Task: estimate the HSE result for the rhombohedral ZnZr(SO₄)₃ (112̄0) surface (R3c) (terminated by 4 O, with S and S beneath, from the bulk band edges).
Answer: ionization potential 10.74 eV

Q: What does HSE give for the monoclinic Pr₃AsS₅Cl₂ (010) surface (Cc) (terminated by a half-occupied layer of S, with 2 Cl, As, 3 Pr, a half-occupied layer of S and 3 S beneath, from the bulk band edges) (remark: 4f levels left out)?
A: The ionization potential is 6.24 eV.

Task: estimate the r2SCAN+rVV10 result for the orthorhombic La₄Bi₂S₉ (201) surface (Pnma) (LaS-terminated, with S and La beneath, from the bulk band edges).
Answer: electron affinity 4.47 eV

Task: estimate the r2SCAN+rVV10 result for the monoclinic Ba₃Zn₂As₄ (001) surface (C2/m) (Ba-terminated, with As beneath).
Answer: work function 3.10 eV

Q: What does r²SCAN give for the (001) surface of NbFe6Al5 (Immm) (ending in Fe2Al2 over NbFe2Al)?
A: The moment within spheres of topmost atoms (Fe) is 2.76 μB.

Task: estimate the r²SCAN result for a random alloy of Cu2Hg0.25Mn0.75GeS4 (Pmn21).
Answer: formation energy -0.54 eV per atom

Q: What does r2SCAN+rVV10 give for the triclinic CuAlCOCl₄ (010) surface (P1̄) (terminated by a half-occupied layer of Cl, with O beneath)?
A: The surface energy is 0.10 J/m².

Task: estimate the HSE result for a vacancy–N defect pair (V_Ga–N_O) in monoclinic InGaZnO₄ (P2/m) (ordered alloy structure) (remark: the host may rearrange around N_O–v_Ga(+2); the host may rearrange around v_Ga(0); v_Ga can rearrange into a lower defect).
Answer: binding energy (positive if they attract) (Fermi level at mid-gap) 4.74 eV

Q: What does r²SCAN give for a N–Ta defect pair (Nᵢ–Ta_Hf) in monoclinic HfO₂ (P2₁/c) (remark: Ta_Hf–N_i can rearrange into a lower defect)?
A: The transition level above valence band (+4/+3) is 0.21 eV, the transition level above valence band (+3/+2) is 0.99 eV, the transition level above valence band (+2/0) is 1.41 eV and the transition level above valence band (-3/-4) is 4.81 eV.

Task: estimate the r2SCAN+rVV10 with HSE06 band edges result for a Cl-for-S substitution (Cl_S) in monoclinic BS₂ (P2₁/c) (4e (0.24, 0.03, 0.27)).
Answer: unpaired electrons (charge +1) 0.00, unpaired electrons (charge 0) 1 and unpaired electrons (charge -1) 0.00

Q: What does r²SCAN give for the Heusler Co₂NbAl (111) surface (terminated by a half-occupied layer of Al, with Co beneath)?
A: The outer atoms move out from slab middle (Al) is -0.15 Å.

Q: What does HSE give for the (100) surface of Ba(SCN)2 (C2/c) (ending in S over C, from the bulk band edges)?
A: The ionization potential is 7.31 eV.

Q: What does r²SCAN give for the tetragonal SrCuSeF (101) surface (P4/nmm) (Se-terminated, with CuF beneath, from the bulk band edges)?
A: The ionization potential is 4.29 eV.

Q: What does r2SCAN with HSE06 band edges give for O on As's site in ZnGaAsS (R3m)?
A: The zero phonon line (hole capture at charge -1) is 1.02 eV, the relaxation energy (hole capture at charge -1) is 0.76 eV, the mean phonon energy (hole capture at charge -1) is 22 meV, the lower bound on the Huang Rhys factor (hole capture at charge -1) is 34.9 and the classical barrier to nonradiative capture (hole capture at charge -1) is 0.02 eV.

Q: What does DD-RSH-CAM give for the O vacancy (V_O) in valentinite (Sb₂O₃) (Wyckoff 4c, x = 0.25, y = 0.25, z = 0.52)?
A: The transition level above valence band (+2/0) is 2.50 eV and the transition level below conduction band (+2/0) is 1.35 eV.

Task: estimate the r²SCAN result for the orthorhombic CaLaPtCu (100) surface (Amm2) (terminated by a half-occupied layer of CaPt, with LaCu beneath).
Answer: work function 2.78 eV

Task: estimate the HSE result for a Mg–Hf defect pair (Mg_Zr–Hf_Zr) in monoclinic ZrO₂ (P2₁/c) (remark: the host may rearrange around Hf_Zr–Mg_Zr(+1)).
Answer: transition level above valence band (+1/0) 0.67 eV and transition level below conduction band (+1/0) 4.54 eV

Task: estimate the r2SCAN+U result for the monoclinic V₄O₃F₉ (001) surface (C2) (terminated by a half-occupied layer of O, with F beneath, from the bulk band edges).
Answer: electron affinity 6.57 eV

Q: What does r²SCAN give for the cubic Laves phase TmIr₂ (100) surface (terminated by a half-occupied layer of Tm, with 2 Ir beneath)?
A: The work function is 3.96 eV.

Task: estimate the r2SCAN+U result for the monoclinic SrNiRuO₆ (021) surface (C2) (terminated by 2 O, with Ru beneath, from the bulk band edges).
Answer: electron affinity 5.48 eV

Q: What does HSE give for a Li-for-Cd substitution (Li_Cd) in tetragonal HgCd₃Te₄ (I4̄2m) (on the 2b lattice site at 0, 0, 0.5) (remark: further charges may be stable)?
A: The transition level above valence band (+1/-1) is 0.09 eV and the transition level below conduction band (+1/-1) is 1.06 eV.

Task: estimate the r2SCAN+rVV10 with HSE06 band edges result for a F-for-Te substitution (F_Te) in orthorhombic GaTeCl (Pnnm) (remark: further charges may be stable).
Answer: transition level above valence band (+1/-1) 1.30 eV and transition level below conduction band (+1/-1) 1.72 eV

Task: estimate the DD-RSH-CAM result for Cu on the Si site (Cu_Si) in orthorhombic Cu₂SiS₃ (Cmc2₁).
Answer: transition level above valence band (-2/-3) 2.82 eV and transition level below conduction band (-2/-3) 0.19 eV

Q: What does r2SCAN+rVV10 give for the monoclinic CaBiCuSe₃ (100) surface (P2₁/m) (Cu-terminated, with Se beneath, from the bulk band edges)?
A: The electron affinity is 3.43 eV.